HgNiPaSe3 [P-1] | r²SCAN+rVV10 | electron DOS effective mass 4.1 mₑ | Nc at 300 K 2.1e+20 cm⁻³ | ΔE to next CB (same spin) 0.04 eV | hole effective mass mh* 2.5 mₑ | hole density-of-states effective mass 4.9 mₑ | Nv at 300 K 2.8e+20 cm⁻³
Na2(OH)Cl [P2_1/m] | r²SCAN | electron DOS effective mass 0.45 mₑ | Nc at 300 K 7.5e+18 cm⁻³ | gap to the next-higher conduction band 2.79 eV | hole effective mass mh* 4.1 mₑ | hole density-of-states effective mass 8.1 mₑ | Nv at 300 K 5.8e+20 cm⁻³
MgSe2 [P6_3/mmc] | r²SCAN+rVV10 | electron DOS effective mass 0.13 mₑ | Nc at 300 K 1.2e+18 cm⁻³ | gap to the next-higher conduction band 2.39 eV | hole effective mass mh* 0.72 mₑ | hole density-of-states effective mass 3.5 mₑ | Nv at 300 K 1.6e+20 cm⁻³
CsCeHgBr6 [P312] | r²SCAN+rVV10 | electron DOS effective mass 0.73 mₑ | Nc at 300 K 1.6e+19 cm⁻³ | ΔE to next CB (same spin) 0.31 eV | energy separation to the opposite-spin conduction band minimum 0.03 eV | hole density-of-states effective mass 22 mₑ | Nv at 300 K 2.6e+21 cm⁻³
ScVO2(SeO3)2 [P2_1/c] | r²SCAN | electron DOS effective mass 16 mₑ | Nc at 300 K 1.6e+21 cm⁻³ | gap to the next-higher conduction band 0.00 eV | hole effective mass mh* 5.0 mₑ | hole density-of-states effective mass 8.3 mₑ | Nv at 300 K 6e+20 cm⁻³
Cs2Zn(N3)4 [Pca2_1] | r²SCAN | electron DOS effective mass 5.1 mₑ | Nc at 300 K 2.9e+20 cm⁻³ | gap to the next-higher conduction band 0.00 eV | hole density-of-states effective mass 23 mₑ | Nv at 300 K 2.8e+21 cm⁻³ | VB1–VB2 splitting 0.00 eV
K5ThF9 [Cmc2_1] | r²SCAN | electron DOS effective mass 0.60 mₑ | Nc at 300 K 1.2e+19 cm⁻³ | gap to the next-higher conduction band 0.30 eV | hole density-of-states effective mass 29 mₑ | Nv at 300 K 3.8e+21 cm⁻³ | VB1–VB2 splitting 0.00 eV
RbK2IrH6 [Fm-3m] | r²SCAN | electron DOS effective mass 1.1 mₑ | Nc at 300 K 2.8e+19 cm⁻³ | gap to the next-higher conduction band 0.73 eV | hole effective mass mh* 31 mₑ | hole density-of-states effective mass 49 mₑ | Nv at 300 K 8.7e+21 cm⁻³
C7H7ClN2S [P-1] | r²SCAN+rVV10 | electron DOS effective mass 8.9 mₑ | Nc at 300 K 6.6e+20 cm⁻³ | gap to the next-higher conduction band 0.06 eV | hole effective mass mh* 9.9 mₑ | hole density-of-states effective mass 13 mₑ | Nv at 300 K 1.2e+21 cm⁻³
Ba4Bi2S [I4/mmm] | r²SCAN+rVV10 | electron DOS effective mass 0.54 mₑ | Nc at 300 K 9.8e+18 cm⁻³ | gap to the next-higher conduction band 0.00 eV | hole effective mass mh* 0.65 mₑ | hole density-of-states effective mass 1.5 mₑ | Nv at 300 K 4.8e+19 cm⁻³
CsNiPO4·6H2O [F-43m] | r²SCAN+U | electron DOS effective mass 6.0 mₑ | Nc at 300 K 3.7e+20 cm⁻³ | ΔE to next CB (same spin) 0.06 eV | energy separation to the opposite-spin conduction band minimum 0.17 eV | hole effective mass mh* 16 mₑ | hole density-of-states effective mass 14 mₑ
SrTa2S6 [C2/m] | r²SCAN+rVV10 | electron DOS effective mass 1.8 mₑ | Nc at 300 K 6e+19 cm⁻³ | gap to the next-higher conduction band 0.52 eV | hole effective mass mh* 0.78 mₑ | hole density-of-states effective mass 0.72 mₑ | Nv at 300 K 1.5e+19 cm⁻³
K3Pm2TbSe6 [C2/m] | r²SCAN+rVV10 | electron DOS effective mass 1.3 mₑ | Nc at 300 K 3.9e+19 cm⁻³ | gap to the next-higher conduction band 0.37 eV | hole effective mass mh* 0.72 mₑ | hole density-of-states effective mass 1.4 mₑ | Nv at 300 K 4e+19 cm⁻³
Cs6US6 [R-3] | r²SCAN+rVV10 | electron DOS effective mass 27 mₑ | Nc at 300 K 3.5e+21 cm⁻³ | gap to the next-higher conduction band 0.33 eV | hole effective mass mh* 2.7 mₑ | hole density-of-states effective mass 7.2 mₑ | Nv at 300 K 4.8e+20 cm⁻³
Na4Ce3NpS8 [R-3m] | r²SCAN | electron DOS effective mass 0.65 mₑ | Nc at 300 K 1.3e+19 cm⁻³ | ΔE to next CB (same spin) 0.02 eV | energy separation to the opposite-spin conduction band minimum 0.31 eV | hole density-of-states effective mass 23 mₑ | Nv at 300 K 2.8e+21 cm⁻³
Pr2Si2O7 [P21/c] | r²SCAN | electron DOS effective mass 0.84 mₑ | Nc at 300 K 1.9e+19 cm⁻³ | gap to the next-higher conduction band 0.08 eV | hole effective mass mh* 8.8 mₑ | hole density-of-states effective mass 12 mₑ | Nv at 300 K 1e+21 cm⁻³